PBEsol+SOC run on ScCuCo2C [P4/mmm] finished: density of states within about 0.4 eV of the Fermi level = 0.745 states/eV per atom
HISS run on EuAgSn3 [I4mm, no. 107] finished: density of states within about 0.2 eV of the Fermi level = 0.242 states/eV per atom, spin polarisation near the Fermi level = 6.11 %, largest spin moment on one atom = 7.042 μB
PBEsol run on CaMn2Sb2 [P21/m], on the lattice of CaMn2Bi2 finished: lowest optical phonon at the zone centre (negative if imaginary) = 57.46 cm⁻¹
PBEsol run on Si3GeN4O2 [P1, no. 1] finished: calculated band gap = 4.19 eV
r²SCAN run on Ba2SrAl2As4 [C2/m, no. 12] finished: hole mass (harmonic mean over directions) = 0.590 m_e, shear modulus (Hill average) = 23.92 GPa, Young's modulus (Hill average) = 59.90 GPa, Poisson's ratio (Hill average) = 0.252, longitudinal speed of sound in a polycrystal = 3.941 km/s
PET-OMat-S (machine-learned potential) run on TiFeCuIn [F-43m, no. 216] (remark: not the ground state) finished: longitudinal speed of sound in a polycrystal = 4.799 km/s, transverse speed of sound in a polycrystal = 2.458 km/s, elastic Debye temperature = 332.0 K
AM05 run on Sc2MnNiAu8 [I4/mmm] finished: density of states within about 0.4 eV of the Fermi level = 0.552 states/eV per atom, spin polarisation near the Fermi level = -10.95 %, largest spin moment on one atom = 4.038 μB
r²SCAN run on GaSi2Ge [R3m, no. 160] finished: volume = 18.1 Å³/atom